Within PBE+D3(BJ), BiNbTe4 (Pmn21, No. 31) is found to have a density of 7.484 g/cm³, a mean distance to the nearest neighbour of 2.821 Å, a lattice constant a of 3.784 Å, a lattice constant b of 7.521 Å, a lattice constant c of 12.66 Å and a mean distance from the Nb site to its 6 nearest neighbours of 2.803 Å.
Mg3InGaO6 (R3m, No. 160) (under uniaxial strain of -1.5% in the [0001] direction) was studied in MACE-MPA-0 (machine-learned potential), where its volume equals 12.1 Å³ per atom.
Within GGA-PBE, InGaP2 (P3m1, No. 156) (+1.6% biaxial strain in (0001), no Poisson relaxation) is found to have a lowest optical phonon at the zone centre (negative if imaginary) of 62.47 cm⁻¹.
Within PBE+D3(BJ), InSbSe2Te (R3m, No. 160) (-2% (0001) biaxial strain) (remark: without LO-TO splitting) is found to have a highest zone-center phonon frequency of 196 cm⁻¹.
Within GGA-PBEsol, MgZnO2 (Cm, No. 8) (+2% biaxial strain in (010), no Poisson relaxation) is found to have a mean electron effective mass of 0.25 electron masses.
WMo2Si6 (C222, No. 21) (+2% [100] uniaxial strain, lateral dimensions fixed) was studied in GGA-PBEsol, where its theoretical band gap equals 0.00 eV.
Within RPBE, LiCa2BiTi4O12 (I4/mmm) (at 4 GPa) is found to have a theoretical band gap of 2.19 eV.
W2S3Se (P21/m) was studied in LDA (remark: doubtful: it includes the strain energy of another functional's geometry), where its energy relative to the Pmm2 order equals -0.736 meV/atom.
Within MACE-MPA-0 (machine-learned potential), TaRuIrCo (Pmmm, No. 47) is found to have a bulk modulus of 298 GPa.
Within SevenNet-0 (machine-learned potential), HfTiN2 (P-6m2, No. 187) is found to have a shear modulus (Hill average) of 120.1 GPa, a Young's modulus (Hill average) of 315.1 GPa, an elastic constant C11 of 417.1 GPa, an elastic constant C12 of 197.0 GPa, an elastic constant C13 of 186.3 GPa and an elastic constant C33 of 549.6 GPa.
BaCaZr2O6 (Imm2, No. 44) was studied in PBE0, where its theoretical band gap equals 5.95 eV.
CdMnTe2 (Cm, No. 8) (+3% [100] uniaxial strain, lateral dimensions fixed) was studied in HSE, where its net magnetic moment equals 0.00 μB per atom.